Simulation summary

Ag₄Ca₃Sn₂ (C2/m, no. 12); r²SCAN; Ca 3d PDOS at EF (states/eV/Ca atom) 0.50; Ag 4d PDOS at EF (states/eV/Ag atom) 0.066; Sn 5s PDOS at EF (states/eV/Sn atom) 0.029; Sn 5p PDOS at EF (states/eV/Sn atom) 0.97
CuNa₄O₃ (Cc, no. 9); r²SCAN; formation energy per atom -1.25 eV atom⁻¹
MnCoRhZn (F-43m); r²SCAN; N(EF) 0.37 per eV per atom
KNpS3 (Pm-3m); r²SCAN+rVV10; minimum Np–S interatomic distance 2.58 Å; minimum K–S interatomic distance 3.64 Å
Co₄MoTa (F-43m, no. 216); r²SCAN+SOC; orbital contribution to the Ta magnetic moment with spins oriented along the a axis 0.002 Bohr magnetons; orbital contribution to the Mo magnetic moment with spins oriented along the a axis -0.019 Bohr magnetons; orbital contribution to the Co magnetic moment with spins oriented along the a axis 0.100 Bohr magnetons
Rh5Ir2Pt (I4/mmm); r²SCAN; ε″ (interband, 3 eV) 15; ε″ (interband, 5 eV) 4.0
FeO₄Pd (I4₁md, no. 109); r²SCAN+U; magnetic moment 0.68 μB per atom
Ag₃S₆Sc₂Y (C2/m, no. 12); r²SCAN; E_above_hull 31 meV/atom; cohesion energy 4.65 eV atom⁻¹; density 4.45 g/cc
La3BiS6 (R-3); r²SCAN+rVV10; elastic constant C15 2.4 GPa
NiPt (Cmcm, no. 63); r²SCAN; Re εr at 633 nm wavelength -8.3; imaginary permittivity ε″ at 633 nm 27
AgPd₄Pt₂ (R-3m, no. 166); r²SCAN; absorption cross section per unit volume of a small sphere in water from 400 to 700 nm 15 μm²/μm³; absorption cross section per unit volume of a small sphere in water from 700 to 1350 nm 2.8 μm²/μm³
F₄GaH₇N₂ (C2/m, no. 12); r²SCAN+rVV10 shifted to the HSE06 gap; refractive index extrapolated to infinite wavelength 1.48; electronic dielectric constant 2.19; n(589 nm) 1.49; Δn(λ → ∞) 0.005; optical anisotropy Δn (589 nm) 0.006; constringence 93